{"compound": "α-cristobalite SiO2(101) with 4.9 single silanols per nm²", "system": "reaction O-Y(MeCp)2* + O3 → O-Y(MeCp)(MeCpO3)* (oxidant's insertion; following O-H* + Y(MeCp)3 → O-Y(MeCp)2* + MeCpH; the grafted Y is bonded to one O and one OH of the surface), 1.63 nm² cell", "method": "r²SCAN+rVV10", "remark": "not checked against measurements; one determinant describes ozone poorly", "ΔE‡ measured from the infinitely separated reactants [eV]": -0.61, "reverse activation energy [eV]": 0.65}